PbZrO4(110) in No. 88, 7.4 Å thin film
functional: r2SCAN meta-GGA
VBM depth below vacuum: 6.51 eV